MeCp adlayer on the Ru(0001) surface, 1.02 nm² cell
functional: RPBE//rev-vdW-DF2
remark: not checked against measurements
mean formation energy per adsorbate (1.0 per nm², against CH4(g) and H2(g)): 6.33 eV
mean formation energy per adsorbate (2.0 per nm², against CH4(g) and H2(g)): 6.59 eV
mean formation energy per adsorbate (2.9 per nm², against CH4(g) and H2(g)): 7.01 eV
mean formation energy per adsorbate (3.9 per nm², against CH4(g) and H2(g)): 7.67 eV

cobalt adatom layer on the CoAl(110) surface exposing both aluminum and cobalt, 0.91 nm² cell
functional: rev-vdW-DF2
remark: not checked against measurements; lies above a mixture of thinner and denser layers in rev-vdW-DF2
mean formation energy per adsorbate (4.4 per nm², against Co(s)): 0.86 eV
mean formation energy per adsorbate (8.8 per nm², against Co(s)): 0.62 eV
mean formation energy per adsorbate (11.0 per nm², against Co(s)): 0.57 eV
mean formation energy per adsorbate (13.2 per nm², against Co(s)): 0.48 eV
mean formation energy per adsorbate (15.4 per nm², against Co(s)): 0.39 eV

N-covered Al<sub>3</sub>Ti(110) surface with Al termination (atomic N adlayer), 1.4 nm² cell
functional: RPBE//rev-vdW-DF2
remark: not checked against measurements; the surface itself rearranges; lies above a mixture of thinner and denser layers in rev-vdW-DF2; may be far too high, as forms that rebuild the surface were set aside
mean formation energy per adsorbate (10.7 per nm², against N2(g)): -0.95 eV
mean formation energy per adsorbate (13.6 per nm², against N2(g)): -0.94 eV

CN adlayer on the Si/Ti-terminated Ti<sub>5</sub>Si<sub>3</sub>(0001) surface, 1.44 nm² cell
functional: r²SCAN+rVV10//rev-vdW-DF2
remark: not checked against measurements; run without spin, with rev-vdW-DF2's change with spin added; the program warned about an electronic state
mean formation energy per adsorbate (0.7 per nm², against CH4(g), NH3(g) and H2(g)): 0.47 eV
mean formation energy per adsorbate (2.8 per nm², against CH4(g), NH3(g) and H2(g)): 1.02 eV
mean formation energy per adsorbate (3.5 per nm², against CH4(g), NH3(g) and H2(g)): 1.32 eV
mean formation energy per adsorbate (4.2 per nm², against CH4(g), NH3(g) and H2(g)): 1.52 eV

layer of surface-bound CH on (131)-oriented C54-TiSi<sub>2</sub> with silicon–titanium termination (unit cell with a < b < c), 1.11 nm² cell
functional: r²SCAN+rVV10//rev-vdW-DF2
remark: not checked against measurements; the surface itself rearranges
mean formation energy per adsorbate (10.9 per nm², against CH4(g) and H2(g)): 1.32 eV

an adlayer of atomic Co on Co/Si-terminated CoSi2(110), 1.21 nm² cell
functional: rev-vdW-DF2
remark: not checked against measurements; the surface itself rearranges; lies above a mixture of thinner and denser layers in rev-vdW-DF2; may be far too high, as forms that rebuild the surface were set aside
mean formation energy per adsorbate (19.8 per nm², against Co(s)): 0.22 eV

C<sub>2</sub>H<sub>5</sub> adsorbed on Cu(111), 0.9 nm² cell
functional: r²SCAN+rVV10//rev-vdW-DF2
mean formation energy per adsorbate (1.1 per nm², against CH4(g) and H2(g)): 1.57 eV
mean formation energy per adsorbate (2.2 per nm², against CH4(g) and H2(g)): 1.59 eV
mean formation energy per adsorbate (3.3 per nm², against CH4(g) and H2(g)): 1.58 eV
mean formation energy per adsorbate (4.4 per nm², against CH4(g) and H2(g)): 1.56 eV
mean formation energy per adsorbate (5.5 per nm², against CH4(g) and H2(g)): 1.60 eV
mean formation energy per adsorbate (6.7 per nm², against CH4(g) and H2(g)): 1.69 eV

O adatom layer on the (111) face of platinum, 1.29 nm² cell
functional: rev-vdW-DF2
remark: the surface itself rearranges; at best metastable in rev-vdW-DF2
mean formation energy per adsorbate (11.7 per nm², against O2(g)): -0.73 eV

an adlayer of CN on Al/Rh-terminated RhAl(110), 1.01 nm² cell
functional: RPBE//rev-vdW-DF2
remark: not checked against measurements; the surface itself rearranges; lies above a mixture of thinner and denser layers in rev-vdW-DF2; may be far too high, as forms that rebuild the surface were set aside
mean formation energy per adsorbate (9.9 per nm², against CH4(g), NH3(g) and H2(g)): 3.53 eV

an adlayer of CN on Co/Si-terminated CoSi(100), 1.17 nm² cell
functional: optB88-vdW//rev-vdW-DF2
remark: not checked against measurements; at best metastable in rev-vdW-DF2; a forced packing, past saturation
mean formation energy per adsorbate (13.7 per nm², against CH4(g), NH3(g) and H2(g)): 3.39 eV

adlayer of TaCp on N-terminated ε-TaN(10-11), 1.12 nm² cell
functional: rev-vdW-DF2
remark: not checked against measurements
mean formation energy per adsorbate (0.9 per nm², against Ta(s), CH4(g) and H2(g)): 3.93 eV
mean formation energy per adsorbate (1.8 per nm², against Ta(s), CH4(g) and H2(g)): 3.91 eV
mean formation energy per adsorbate (2.7 per nm², against Ta(s), CH4(g) and H2(g)): 3.98 eV
mean formation energy per adsorbate (3.6 per nm², against Ta(s), CH4(g) and H2(g)): 4.02 eV
mean formation energy per adsorbate (4.5 per nm², against Ta(s), CH4(g) and H2(g)): 4.63 eV

C adatom layer on the (0001) face of cobalt, 0.85 nm² cell
functional: optB88-vdW//rev-vdW-DF2
remark: not checked against measurements
mean formation energy per adsorbate (1.2 per nm², against CH4(g) and H2(g)): 1.88 eV

an adlayer of CN on Mo(321), 1.11 nm² cell
functional: optB88-vdW//rev-vdW-DF2
remark: the surface itself rearranges; a forced packing, past saturation
mean formation energy per adsorbate (11.7 per nm², against CH4(g), NH3(g) and H2(g)): 1.40 eV
mean formation energy per adsorbate (12.6 per nm², against CH4(g), NH3(g) and H2(g)): 1.58 eV

adlayer of atomic Sc on Sc/Si-terminated ScSi(010) (axes c < a < b), 1.16 nm² cell
functional: r²SCAN+rVV10//rev-vdW-DF2
remark: not checked against measurements; lies above a mixture of thinner and denser layers in rev-vdW-DF2; may include the slab's own magnetism
mean formation energy per adsorbate (3.4 per nm², against Sc(s)): 0.69 eV

Ta-covered Al<sub>3</sub>Ta(110) surface with Al termination (atomic Ta adlayer), 1.4 nm² cell
functional: r²SCAN+rVV10//rev-vdW-DF2
remark: not checked against measurements
mean formation energy per adsorbate (0.7 per nm², against Ta(s)): 2.41 eV
mean formation energy per adsorbate (17.2 per nm², against Ta(s)): 0.70 eV

Br/MoSi<sub>2</sub>(10-11) (atomic adlayer, Si-terminated hexagonal-phase substrate), 1.07 nm² cell
functional: r²SCAN+rVV10//rev-vdW-DF2
remark: not checked against measurements
mean formation energy per adsorbate (0.9 per nm², against Br2(g)): -2.12 eV
mean formation energy per adsorbate (2.8 per nm², against Br2(g)): -1.93 eV
mean formation energy per adsorbate (3.7 per nm², against Br2(g)): -1.89 eV

SiH adsorbed on Ir(211), 1.09 nm² cell
functional: r²SCAN+rVV10//rev-vdW-DF2
mean formation energy per adsorbate (0.9 per nm², against SiH4(g) and H2(g)): -3.22 eV
mean formation energy per adsorbate (3.7 per nm², against SiH4(g) and H2(g)): -3.02 eV
mean formation energy per adsorbate (5.5 per nm², against SiH4(g) and H2(g)): -2.71 eV
mean formation energy per adsorbate (7.3 per nm², against SiH4(g) and H2(g)): -2.50 eV
mean formation energy per adsorbate (9.1 per nm², against SiH4(g) and H2(g)): -2.31 eV
mean formation energy per adsorbate (11.0 per nm², against SiH4(g) and H2(g)): -2.13 eV

SiH<sub>3</sub>-covered Si-terminated HfSi(210) surface (cell axes b < c < a), 1.07 nm² cell
functional: r²SCAN+rVV10//rev-vdW-DF2
remark: not checked against measurements
mean formation energy per adsorbate (0.9 per nm², against SiH4(g) and H2(g)): -1.08 eV
mean formation energy per adsorbate (1.9 per nm², against SiH4(g) and H2(g)): -1.02 eV
mean formation energy per adsorbate (2.8 per nm², against SiH4(g) and H2(g)): -1.04 eV
mean formation energy per adsorbate (3.7 per nm², against SiH4(g) and H2(g)): -1.07 eV
mean formation energy per adsorbate (4.7 per nm², against SiH4(g) and H2(g)): -0.93 eV
mean formation energy per adsorbate (5.6 per nm², against SiH4(g) and H2(g)): -0.87 eV

C5H5 overlayer on Si-terminated NiSi<sub>2</sub>(111), 1.54 nm² cell
functional: r²SCAN+rVV10//rev-vdW-DF2
remark: not checked against measurements; a forced packing, past saturation
mean formation energy per adsorbate (5.9 per nm², against CH4(g) and H2(g)): 6.92 eV

Si-terminated Mo<sub>5</sub>Si<sub>3</sub>(110) with an adlayer of SiF, 1.01 nm² cell
functional: optB88-vdW//rev-vdW-DF2
remark: not checked against measurements; at best metastable in rev-vdW-DF2
mean formation energy per adsorbate (10.9 per nm², against HF(g), SiH4(g) and H2(g)): -1.26 eV
mean formation energy per adsorbate (12.9 per nm², against HF(g), SiH4(g) and H2(g)): -1.09 eV

MeCp adlayer on the Rh(111) surface, 1.01 nm² cell
functional: rev-vdW-DF2
remark: not checked against measurements
mean formation energy per adsorbate (1.0 per nm², against CH4(g) and H2(g)): 4.04 eV
mean formation energy per adsorbate (2.0 per nm², against CH4(g) and H2(g)): 4.16 eV
mean formation energy per adsorbate (3.0 per nm², against CH4(g) and H2(g)): 4.49 eV

CH<sub>3</sub>O/θ-CuAl<sub>2</sub>(001), Al-terminated surface, 1.46 nm² cell
functional: RPBE//rev-vdW-DF2
remark: not checked against measurements; the surface itself rearranges; at best metastable in rev-vdW-DF2
mean formation energy per adsorbate (8.9 per nm², against CH4(g), H2O(g) and H2(g)): 0.59 eV

SiH-covered Si-terminated TiSi(210) surface (cell axes b < c < a), 0.97 nm² cell
functional: rev-vdW-DF2
remark: not checked against measurements
mean formation energy per adsorbate (14.4 per nm², against SiH4(g) and H2(g)): -0.24 eV
mean formation energy per adsorbate (15.4 per nm², against SiH4(g) and H2(g)): -0.13 eV

CH<sub>2</sub>CHCH<sub>2</sub> adlayer on the Ni/Si-terminated NiSi(111) surface, 1.16 nm² cell
functional: optB88-vdW//rev-vdW-DF2
remark: not checked against measurements; the surface itself rearranges; lies above a mixture of thinner and denser layers in rev-vdW-DF2
mean formation energy per adsorbate (4.3 per nm², against CH4(g) and H2(g)): 2.17 eV

SiF adsorbed on Ni-terminated δ-Ni<sub>2</sub>Si(100) (axes b < a < c), 1.05 nm² cell
functional: RPBE//rev-vdW-DF2
remark: not checked against measurements
mean formation energy per adsorbate (1.0 per nm², against HF(g), SiH4(g) and H2(g)): -1.69 eV
mean formation energy per adsorbate (3.8 per nm², against HF(g), SiH4(g) and H2(g)): -1.61 eV
mean formation energy per adsorbate (5.7 per nm², against HF(g), SiH4(g) and H2(g)): -1.65 eV
mean formation energy per adsorbate (7.6 per nm², against HF(g), SiH4(g) and H2(g)): -1.61 eV
mean formation energy per adsorbate (9.6 per nm², against HF(g), SiH4(g) and H2(g)): -1.46 eV
mean formation energy per adsorbate (11.5 per nm², against HF(g), SiH4(g) and H2(g)): -1.23 eV

(CH<sub>3</sub>)<sub>3</sub>CN adsorbed on Si-terminated tetragonal WSi<sub>2</sub>(112), 1.66 nm² cell
functional: r²SCAN+rVV10//rev-vdW-DF2
remark: not checked against measurements
mean formation energy per adsorbate (0.6 per nm², against CH4(g), NH3(g) and H2(g)): 1.99 eV
mean formation energy per adsorbate (1.2 per nm², against CH4(g), NH3(g) and H2(g)): 2.04 eV
mean formation energy per adsorbate (1.8 per nm², against CH4(g), NH3(g) and H2(g)): 2.09 eV
mean formation energy per adsorbate (2.4 per nm², against CH4(g), NH3(g) and H2(g)): 2.12 eV
mean formation energy per adsorbate (4.2 per nm², against CH4(g), NH3(g) and H2(g)): 2.90 eV

an adlayer of atomic N on Al/Ir-terminated IrAl(110), 1.02 nm² cell
functional: r²SCAN+rVV10//rev-vdW-DF2
remark: not checked against measurements; the surface itself rearranges
mean formation energy per adsorbate (5.9 per nm², against N2(g)): 0.10 eV
mean formation energy per adsorbate (11.7 per nm², against N2(g)): 0.27 eV

CH<sub>3</sub>O adlayer on the Al/Ni-terminated NiAl(110) surface, 0.94 nm² cell
functional: optB88-vdW//rev-vdW-DF2
remark: not checked against measurements; the surface itself rearranges; at best metastable in rev-vdW-DF2; may be far too high, as forms that rebuild the surface were set aside
mean formation energy per adsorbate (12.8 per nm², against CH4(g), H2O(g) and H2(g)): 0.55 eV

adlayer of EtCp on Ni(111), 1.32 nm² cell
functional: optB88-vdW//rev-vdW-DF2
remark: not checked against measurements
mean formation energy per adsorbate (0.8 per nm², against CH4(g) and H2(g)): 5.23 eV
mean formation energy per adsorbate (1.5 per nm², against CH4(g) and H2(g)): 5.29 eV
mean formation energy per adsorbate (2.3 per nm², against CH4(g) and H2(g)): 5.34 eV
mean formation energy per adsorbate (3.0 per nm², against CH4(g) and H2(g)): 5.56 eV

adlayer of TiCp on Al-terminated γ-TiAl(110), 1.37 nm² cell
functional: rev-vdW-DF2
remark: not checked against measurements; at best metastable in rev-vdW-DF2; a forced packing, past saturation
mean formation energy per adsorbate (5.8 per nm², against Ti(s), CH4(g) and H2(g)): 5.27 eV

Cl/RuAl(110) adlayer system with atomic Cl on the mixed Al/Ru termination, 1.01 nm² cell
functional: optB88-vdW//rev-vdW-DF2
remark: not checked against measurements; a forced packing, past saturation
mean formation energy per adsorbate (15.8 per nm², against Cl2(g)): -0.89 eV

adlayer of HfCp on Hf/N-terminated HfN(100), 1.03 nm² cell
functional: rev-vdW-DF2
remark: not checked against measurements
mean formation energy per adsorbate (1.0 per nm², against Hf(s), CH4(g) and H2(g)): 5.23 eV
mean formation energy per adsorbate (3.9 per nm², against Hf(s), CH4(g) and H2(g)): 4.03 eV